Calculated properties

Compound & Symmetry & Case & Functional & Strain energy E$_s$ [meV atom⁻¹] & Average in-plane stress (σ$_{xx}$ + σ$_{yy}$)/2 (tensile > 0) [GPa] \\
\hline
GaInSeTe & #160 & ε$_{biax}$ = +1.5% in the (0001) plane & PBE+D3(BJ) & 3.031 & 1.113 \\